At the rev-vdW-DF2 level, Cl* on O-precovered (13.4 nm⁻²) Ru/Si-terminated CsCl-type RuSi(110) (0.97 nm² cell) (remark: the surface itself rearranges; the layer rearranges into a higher form than its reference, and a lower one may exist; an adsorbed state may be short-lived; the layer has a lower arrangement that the search missed; may include a further rebuilding of the surface) shows a nearest-neighbour Cl_ads–Si_surf distance of 2.03 Å.
At the rev-vdW-DF2 level, atomic Cl adsorbed on Si-terminated TaSi2(10-12) precovered with 7.9 Br per nm² (1.53 nm² cell) (remark: the surface itself rearranges; the layer rearranges into a lower form than its reference; may include a further rebuilding of the surface) shows a nearest-neighbour Cl_ads–Si_surf distance of 2.17 Å and a nearest-neighbour Cl_ads–Ta_surf distance of 2.64 Å.